Crystal	Symmetry	Case	Functional	D(E) averaged from about 0.2 eV below to about 0.2 eV above E_F [states/eV per atom]
KPtF6 (potassium hexafluoroplatinate(V))	R-3m	(11-20) surface, 7.6 Å thick	SOGGA	1.576